Simulation summary

SiBr(CH3)3 adsorbate on Mo(110) | r2SCAN+rVV10//rev-vdW-DF2 (remark: the same calculation in rev-vdW-DF2 missed its lab check on binding energies) | harmonic free energy of adsorption at 10 Pa (200 °C): 0.26 eV | harmonic free energy of adsorption at 10 Pa (300 °C): 0.50 eV | harmonic free energy of adsorption at 10 Pa (400 °C): 0.74 eV
CH4 adsorption on Si-terminated MnP-type RhSi(011), axes ordered b < a < c | r2SCAN+rVV10//rev-vdW-DF2 (remark: the same calculation in rev-vdW-DF2 missed its lab check on binding energies) | harmonic free energy of adsorption at 10 Pa (200 °C): 0.63 eV | harmonic free energy of adsorption at 10 Pa (300 °C): 0.78 eV | harmonic free energy of adsorption at 10 Pa (400 °C): 0.93 eV
MoOCl2 adsorbate on a Mo/Si-terminated (110) slab of tetragonal MoSi2 | r2SCAN+rVV10//rev-vdW-DF2 (remark: the same calculation in rev-vdW-DF2 missed its lab check on binding energies) | harmonic free energy of adsorption at 10 Pa (200 °C): -3.02 eV | harmonic free energy of adsorption at 10 Pa (300 °C): -2.70 eV | harmonic free energy of adsorption at 10 Pa (400 °C): -2.39 eV
SiI3N(C(CH3)(NCH3))(CH3) adsorbed on Si-terminated IrSi(011) (axes b < a < c) | r2SCAN+rVV10//rev-vdW-DF2 (remark: the same calculation in rev-vdW-DF2 missed its lab check on binding energies; a lower, chelated state may have been missed) | harmonic free energy of adsorption at 10 Pa (200 °C): -0.10 eV | harmonic free energy of adsorption at 10 Pa (300 °C): 0.24 eV | harmonic free energy of adsorption at 10 Pa (400 °C): 0.57 eV
ScCp3 adsorbed on Sc/Si-terminated ScSi(010) (axes c < a < b) | rev-vdW-DF2 (remark: this method missed its lab check on binding energies) | harmonic free energy of adsorption at 10 Pa (200 °C): -0.27 eV | harmonic free energy of adsorption at 10 Pa (300 °C): 0.01 eV | harmonic free energy of adsorption at 10 Pa (400 °C): 0.28 eV
CH3CHCH2 adspecies on the Si termination of NiSi2(111) | optB88-vdW//rev-vdW-DF2 (remark: the same calculation in rev-vdW-DF2 missed its lab check on binding energies) | harmonic free energy of adsorption at 10 Pa (200 °C): 0.26 eV | harmonic free energy of adsorption at 10 Pa (300 °C): 0.53 eV | harmonic free energy of adsorption at 10 Pa (400 °C): 0.81 eV
WOCl4(ads) on Si-terminated WSi2(112), tetragonal phase | optB88-vdW//rev-vdW-DF2 (remark: the same calculation in rev-vdW-DF2 missed its lab check on binding energies; some starts fell apart, so it may be short-lived) | harmonic free energy of adsorption at 10 Pa (200 °C): -1.04 eV | harmonic free energy of adsorption at 10 Pa (300 °C): -0.77 eV | harmonic free energy of adsorption at 10 Pa (400 °C): -0.50 eV
adsorbed AlF on Al/Ni-terminated NiAl(110) | RPBE//rev-vdW-DF2 (remark: the same calculation in rev-vdW-DF2 missed its lab check on binding energies) | harmonic free energy of adsorption at 10 Pa (200 °C): -0.75 eV | harmonic free energy of adsorption at 10 Pa (300 °C): -0.52 eV | harmonic free energy of adsorption at 10 Pa (400 °C): -0.29 eV